DFT results

HSE06-D3//r2SCAN+rVV10 run on GeH4 adsorbed on bare β-Si3N4(0001), coverage 0.67 per nm², intact (remark: not checked against measurements; the surface is metastable, as it has a lower form; at best metastable, as a reacted form is lower in r2SCAN+rVV10) finished: adsorption energy (negative if bound) = -1.11 eV
r²SCAN run on amorphous In-Zn oxide (In:Zn = 1:1), O atom (bonded to 3 In and 1 Zn; 3.64 Å from the defect) at an O vacancy with one H 4.2 Å away (charge +1; as H on metal; the missing O was bonded to 3 In and 1 Zn; the metals nearest to the vacant site are In at 2.0 Å, In at 2.3 Å, In at 2.5 Å, Zn at 2.6 Å and Zn at 2.6 Å) (remark: not checked against measurements; a learned potential made the glass; without the cell's charged background, about 0.2 eV higher per unit of positive charge; with the core hole its sign may differ) finished: O 1s BE shift (initial state only) vs. mean O BE of the defect-free film = 0.04 eV, O 1s binding energy shift in the initial-state approximation, relative to the same atom without the defect = 0.08 eV